Simulation summary

* unsupported (110) slab of rutile SnO2 (space group P42/mnm) containing 6 cation layers, dopants in the second cation layer: 1 Zn for Sn and 1 O vacancy in a bare 2×1 cell of 43 Å²: r2SCAN+rVV10 (remark: this method missed its lab check) segregation energy from the film's middle (negative if favorable) -0.115 eV per Zn